Calculated properties

Crystal, Space group, Functional, Result
Ti2Ni3Cu2, "C2/m, No. 12", r²SCAN, titanium 3d occupation number per atom 3.0; Ti 3d-band center vs. E_F (occupied states) -2.49 eV; nickel 3d occupation number per atom 8.9; Ni 3d-band center vs. E_F (occupied states) -2.23 eV; copper 3d occupation number per atom 9.7; Cu 3d-band center vs. E_F (occupied states) -3.54 eV
Cs2PaOBr5, "I4mm, No. 107", r2SCAN+rVV10, oxygen 2p occupation number per atom 4.3; normalized first moment of the occupied O 2p projected density of states about the VBM -2.14 eV; bromine 4p occupation number per atom 5.4; normalized first moment of the occupied Br 4p projected density of states about the VBM -1.10 eV
Er2Ni2Sn, P4/mbm, r²SCAN, tin 5p occupation number per atom 3.0; Sn 5p-band center vs. E_F (occupied states) -2.89 eV
Li4PuO4, "C2/m, No. 12", r2SCAN+U, plutonium 6d occupation number per atom 1.6; normalized first moment of the occupied Pu 6d projected density of states about the VBM -3.73 eV; plutonium 5f occupation number per atom 4.9; normalized first moment of the occupied Pu 5f projected density of states about the VBM -1.06 eV; oxygen 2p occupation number per atom 5.0; normalized first moment of the occupied O 2p projected density of states about the VBM -2.81 eV
Pd6Te, "R-3m, No. 166", r²SCAN, palladium 4d occupation number per atom 9.3; Pd 4d-band center vs. E_F (occupied states) -2.58 eV; tellurium 5s occupation number per atom 1.7; Te 5s-band center vs. E_F (occupied states) -12.73 eV; tellurium 5p occupation number per atom 3.8; Te 5p-band center vs. E_F (occupied states) -5.48 eV
RaLaAgTe3, Cmcm, r2SCAN+rVV10, silver 4d occupation number per atom 9.9; normalized first moment of the occupied Ag 4d projected density of states about the VBM -3.98 eV; lanthanum 5d occupation number per atom 1.9; lanthanum 4f occupation number per atom 0.2; normalized first moment of the occupied La 4f projected density of states about the VBM -1.02 eV; tellurium 5s occupation number per atom 1.8
LaAu2GaAl4, "P4/nmm, No. 129", r²SCAN, lanthanum 5d occupation number per atom 2.2; La 5d-band center vs. E_F (occupied states) -2.46 eV; lanthanum 4f occupation number per atom 0.2; La 4f-band center vs. E_F (occupied states) -1.67 eV; gold 5d occupation number per atom 9.5; Au 5d-band center vs. E_F (occupied states) -6.01 eV
Pd4AgAu, Cmmm, r²SCAN, palladium 4d occupation number per atom 9.4; Pd 4d-band center vs. E_F (occupied states) -2.16 eV; silver 4d occupation number per atom 9.8; Ag 4d-band center vs. E_F (occupied states) -4.16 eV; gold 5d occupation number per atom 9.7; Au 5d-band center vs. E_F (occupied states) -3.95 eV
TlPm(SO4)2, "C2/m, No. 12", r²SCAN, sulfur 3p occupation number per atom 1.2; normalized first moment of the occupied S 3p projected density of states about the VBM -5.94 eV; oxygen 2p occupation number per atom 4.8; normalized first moment of the occupied O 2p projected density of states about the VBM -2.62 eV
SrMnCr2O8, "P-3m1, No. 164", r2SCAN+U, manganese 3d occupation number per atom 5.1; normalized first moment of the occupied Mn 3d projected density of states about the VBM -2.21 eV; chromium 3d occupation number per atom 3.9; normalized first moment of the occupied Cr 3d projected density of states about the VBM -4.82 eV; oxygen 2p occupation number per atom 4.8; normalized first moment of the occupied O 2p projected density of states about the VBM -3.33 eV
FeGeAsO, "P4/nmm, No. 129", r2SCAN+rVV10, iron 3d occupation number per atom 6.2; Fe 3d-band center vs. E_F (occupied states) -4.06 eV; germanium 4s occupation number per atom 1.6; Ge 4s-band center vs. E_F (occupied states) -8.70 eV; germanium 4p occupation number per atom 1.8; Ge 4p-band center vs. E_F (occupied states) -4.28 eV
bloedite (Na2Mg(SO4)2·4H2O), -, r²SCAN, hydrogen 1s occupation number per atom 0.4; normalized first moment of the occupied H 1s projected density of states about the VBM -6.76 eV; sulfur 3p occupation number per atom 1.2; normalized first moment of the occupied S 3p projected density of states about the VBM -5.66 eV; oxygen 2p occupation number per atom 5.0; normalized first moment of the occupied O 2p projected density of states about the VBM -2.88 eV
BaInF5, "C2/c, No. 15", r²SCAN, barium 5p occupation number per atom 5.9; normalized first moment of the occupied Ba 5p projected density of states about the VBM -8.21 eV; indium 5s occupation number per atom 0.4; normalized first moment of the occupied In 5s projected density of states about the VBM -3.78 eV; indium 5p occupation number per atom 0.5; normalized first moment of the occupied In 5p projected density of states about the VBM -2.10 eV
YMnGa, Pnma, r²SCAN, yttrium 4d occupation number per atom 2.1; Y 4d-band center vs. E_F (occupied states) -2.01 eV; manganese 3d occupation number per atom 5.4; Mn 3d-band center vs. E_F (occupied states) -3.38 eV; gallium 4s occupation number per atom 1.2; Ga 4s-band center vs. E_F (occupied states) -6.59 eV
monoclinic lanthanum orthotantalate, -, r²SCAN, lanthanum 5d occupation number per atom 1.1; normalized first moment of the occupied La 5d projected density of states about the VBM -2.41 eV; lanthanum 4f occupation number per atom 0.2; normalized first moment of the occupied La 4f projected density of states about the VBM -1.31 eV; tantalum 5d occupation number per atom 2.3; normalized first moment of the occupied Ta 5d projected density of states about the VBM -3.40 eV
BaLaGaS4, P21/m, r2SCAN+rVV10, barium 5p occupation number per atom 6.0; normalized first moment of the occupied Ba 5p projected density of states about the VBM -12.48 eV; lanthanum 5d occupation number per atom 1.7; lanthanum 4f occupation number per atom 0.2; normalized first moment of the occupied La 4f projected density of states about the VBM -1.57 eV; gallium 4s occupation number per atom 0.9
NaAg2CuCl6, "P1, No. 1", r2SCAN+U, silver 4d occupation number per atom 9.7; normalized first moment of the occupied Ag 4d projected density of states about the VBM -2.71 eV; copper 3d occupation number per atom 9.4; normalized first moment of the occupied Cu 3d projected density of states about the VBM -3.97 eV; chlorine 3p occupation number per atom 5.6; normalized first moment of the occupied Cl 3p projected density of states about the VBM -2.66 eV
KAgCoBr4, "I-4, No. 82", r2SCAN+U+rVV10, bromine 4p occupation number per atom 5.6; normalized first moment of the occupied Br 4p projected density of states about the VBM -2.13 eV
CeVI6, P-31m, r2SCAN+U+rVV10, cerium 5d occupation number per atom 2.2; cerium 4f occupation number per atom 1.1; normalized first moment of the occupied Ce 4f projected density of states about the VBM -0.87 eV; vanadium 3d occupation number per atom 3.7; normalized first moment of the occupied V 3d projected density of states about the VBM -0.91 eV; iodine 5p occupation number per atom 5.2
BaIr2Si9, C2/c, r²SCAN, barium 5p occupation number per atom 5.9; normalized first moment of the occupied Ba 5p projected density of states about the VBM -13.93 eV; iridium 5d occupation number per atom 8.1; normalized first moment of the occupied Ir 5d projected density of states about the VBM -3.81 eV; silicon 3p occupation number per atom 2.8; normalized first moment of the occupied Si 3p projected density of states about the VBM -4.23 eV
La4RhAgAu2, R-3m, r²SCAN, silver 4d occupation number per atom 9.8; Ag 4d-band center vs. E_F (occupied states) -4.97 eV; gold 5d occupation number per atom 9.5; Au 5d-band center vs. E_F (occupied states) -4.94 eV
NiFe5(PO4)6, "P1, No. 1", r2SCAN+U, oxygen 2p occupation number per atom 5.1; normalized first moment of the occupied O 2p projected density of states about the VBM -3.03 eV
Ti3TaMn, "C2/m, No. 12", r²SCAN, titanium 3d occupation number per atom 2.9; Ti 3d-band center vs. E_F (occupied states) -1.48 eV; tantalum 5d occupation number per atom 4.1; Ta 5d-band center vs. E_F (occupied states) -1.96 eV; manganese 3d occupation number per atom 6.0; Mn 3d-band center vs. E_F (occupied states) -1.56 eV
KCdUTe3, "P21/m, No. 11", r2SCAN+rVV10, potassium 3p occupation number per atom 6.0; normalized first moment of the occupied K 3p projected density of states about the VBM -15.13 eV; cadmium 4d occupation number per atom 10; normalized first moment of the occupied Cd 4d projected density of states about the VBM -9.93 eV; uranium 6d occupation number per atom 2.1; uranium 5f occupation number per atom 3.2
Zr7Bi2, "P-62m, No. 189", r²SCAN, zirconium 4d occupation number per atom 3.1; Zr 4d-band center vs. E_F (occupied states) -1.58 eV; bismuth 6s occupation number per atom 1.6; Bi 6s-band center vs. E_F (occupied states) -11.77 eV; bismuth 6p occupation number per atom 3.7; Bi 6p-band center vs. E_F (occupied states) -3.53 eV
ZrTi4Se8, "R-3m, No. 166", r²SCAN, zirconium 4d occupation number per atom 2.9; titanium 3d occupation number per atom 2.8; Ti 3d-band center vs. E_F (occupied states) -2.80 eV; selenium 4p occupation number per atom 4.6; Se 4p-band center vs. E_F (occupied states) -3.73 eV
Ba3SrPa2O9, C2, r²SCAN, oxygen 2p occupation number per atom 4.9; normalized first moment of the occupied O 2p projected density of states about the VBM -1.59 eV
Ti6RhZn5, Immm, r²SCAN, titanium 3d occupation number per atom 3.1; Ti 3d-band center vs. E_F (occupied states) -1.76 eV; rhodium 4d occupation number per atom 8.3; Rh 4d-band center vs. E_F (occupied states) -3.44 eV; zinc 3d occupation number per atom 9.9; Zn 3d-band center vs. E_F (occupied states) -7.56 eV
GaNbS2, "P-6m2, No. 187", r²SCAN, gallium 4s occupation number per atom 1.4; Ga 4s-band center vs. E_F (occupied states) -5.08 eV; gallium 4p occupation number per atom 1.5; niobium 4d occupation number per atom 4.2; sulfur 3p occupation number per atom 4.4; S 3p-band center vs. E_F (occupied states) -3.90 eV
Ba3Pt2Sn4, "C2/m, No. 12", r²SCAN, tin 5p occupation number per atom 3.2; Sn 5p-band center vs. E_F (occupied states) -2.36 eV
Ba2Ag5AmS6, "C2/m, No. 12", r²SCAN, silver 4d occupation number per atom 9.8; Ag 4d-band center vs. E_F (occupied states) -3.85 eV; barium 5p occupation number per atom 6.0; Ba 5p-band center vs. E_F (occupied states) -12.95 eV; americium 6d occupation number per atom 2.1; americium 5f occupation number per atom 6.4
Lu2GeI2, "R-3m, No. 166", r2SCAN+rVV10, lutetium 5d occupation number per atom 2.0; lutetium 4f occupation number per atom 14; normalized first moment of the occupied Lu 4f projected density of states about the VBM -5.09 eV; germanium 4s occupation number per atom 1.3; normalized first moment of the occupied Ge 4s projected density of states about the VBM -8.02 eV; germanium 4p occupation number per atom 3.4